{"compound": "ZnPtTi6", "space_group": "#200", "method": "r²SCAN", "cell volume per atom [Å³ per atom]": 16.0}
{"compound": "Ti3RbTe5", "space_group": "#191", "method": "r2SCAN+rVV10", "E_surf for the lowest-energy termination of the most easily formed face [J/m^2]": 0.17}
{"compound": "Au32C", "space_group": "#221", "system": "spin-unpolarized", "method": "r²SCAN", "formation energy per atom [eV per atom]": 0.14}
{"compound": "monoclinic Cu2GeS3", "space_group": "Cc", "system": "(13-1) surface", "method": "r²SCAN", "remark": "may be polar", "surface formation energy [J/m^2]": 0.47}
{"compound": "scheelite-type SrMoO4", "space_group": "I41/a", "system": "ion: Cu, by: interstitial, directions: 1", "method": "HSE06 (on a learned potential's structures, which DFT didn't relax again where its forces were small, with any size correction from that potential's own relaxations, and in HSE06's lattice)", "lowest barrier to long-range interstitial Cu migration with the HSE06 hybrid functional [eV]": 0.905}
{"compound": "η-Ni2Nb4C", "method": "r²SCAN", "bulk modulus B_0 [GPa]": 219}
{"compound": "Tl2Ba5I2(401) surface", "space_group": "#64", "method": "r2SCAN+rVV10", "workfunction [eV]": 2.36}
{"compound": "GaNi3Mn", "space_group": "#15", "method": "r²SCAN", "modulus of elasticity in shear [GPa]": 60, "Young's modulus (Y) [GPa]": 163}
{"compound": "AgAsO3", "space_group": "R-3", "method": "HSE06", "calculated energy gap [eV]": 2.20}
{"compound": "Te2Se", "space_group": "#156", "method": "r2SCAN+D4", "formation energy per atom [eV per atom]": 0.04}
{"compound": "AlGa3O6", "space_group": "#148", "method": "HSE06 (on a learned potential's structures, which DFT didn't relax again where its forces were small, with any size correction from that potential's own relaxations, and in HSE06's lattice)", "remark": "here with no correction for the supercell's size", "O vacancy migration barrier along the lowest-energy path (HSE06) [eV]": 1.38}
{"compound": "Nb12InSn3", "space_group": "Pmmm", "method": "r²SCAN", "remark": "the magnetic order is undecided", "net magnetic moment μ [μB/atom]": 0.14}
{"compound": "zircon (ZrSiO4)", "method": "r²SCAN", "static k value": 12.4, "lab value": "static permittivity 12.5 (zircon)"}
{"compound": "In2Pd2La(100) surface", "space_group": "#11", "method": "r²SCAN", "workfunction [eV]": 3.92}
{"compound": "Au3Sr2Ge5(101) surface", "space_group": "#72", "method": "r²SCAN", "surface formation energy [J/m^2]": 0.59}
{"compound": "Cu2O4Se", "space_group": "#14", "method": "r²SCAN", "crystal density [g/cc]": 5.08, "energy above the convex hull of competing phases [meV atom⁻¹]": -3, "E_coh [eV per atom]": 3.89}
{"compound": "Cr2FeLi3O6", "space_group": "#12", "method": "r²SCAN", "formation energy per atom [eV per atom]": -2.25}
{"compound": "Ba2GeAs2", "space_group": "#14", "method": "DD-r2SCANH with spin-orbit coupling", "calculated energy gap [eV]": 1.02}
{"compound": "CsGaBi", "space_group": "P4/nmm", "system": "neutral Bi vacancy", "method": "r2SCAN+rVV10", "total magnetic moment change ΔM upon vacancy formation [μB]": 0.00}
{"compound": "MnZnGeO4(100) surface", "space_group": "#62", "method": "r²SCAN", "surface formation energy [J/m^2]": 0.85}
{"compound": "SnLa2As", "space_group": "#166", "method": "r²SCAN", "net magnetic moment μ [μB/atom]": 0.00}
{"compound": "CuCd2GaSe2S2", "space_group": "Cm", "system": "neutral Cd vacancy", "method": "r2SCAN+rVV10", "total magnetic moment change ΔM upon vacancy formation [μB]": 0.00}
{"compound": "La2Ba2Se5", "space_group": "#64", "method": "r²SCAN", "modulus of elasticity in shear [GPa]": 24, "Young's modulus (Y) [GPa]": 63}
{"compound": "Sn2Se3", "space_group": "P-3m1", "system": "(0001) surface", "method": "r²SCAN", "remark": "on (0001), C nearest to Sn, O to Se and Sn", "kinetic barrier to dissociation of surface-bound CO2 with the r2SCAN meta-GGA [eV]": 3.85, "dissociative adsorption barrier of gas-phase CO2 (r2SCAN) [eV]": 3.783, "TS energy for CO2 bond scission calculated with the r2SCAN meta-GGA [eV]": 3.78}